Computed values

- wolframite-type indium orthotantalate, under +6.75% shear between [100] and [010]: HSE06+BSE lowest direct exciton binding energy 0.503 eV, real part of the complex refractive index at 589 nm with excitonic effects 2.227
- Sc₂MoAlGa₂ (space group C2/m): r²SCAN E_f -0.51 eV per atom
- Zn₃InAlS₆ (space group R3): r²SCAN+D4 average electronic part of the relative permittivity 5.213, zero-frequency electronic refractive index (directional average) 2.283, extraordinary minus ordinary refractive index 0.023
- Ba2ZnO2Br2 (space group C2/m), on the lattice of Sr2ZnO2Br2: HSE computed band gap 5.61 eV
- PbSiO4 (space group C2221): GGA-PBEsol Voigt–Reuss–Hill shear modulus 10.96 GPa, Young's modulus (Voigt–Reuss–Hill average) 27.00 GPa, Γ-point frequency of the computational cell's topmost phonon branch 972.4 1/cm, νH 0.232, speed of sound (longitudinal, polycrystalline) 2.371 km/s, isotropic aggregate VS 1.401 km/s
- HfMoS₃Te (space group P3m1): r²SCAN (remark: doubtful: it includes the strain energy of another functional's geometry) E_f -1.08 eV per atom
- Ge₃Ga₃Sb₃SeS₂ (space group P31m): OFR2 computed band gap 0.55 eV
- CaZnTa₂N₂O₄ (space group I-42m): BLYP CBM effective mass 0.44 mₑ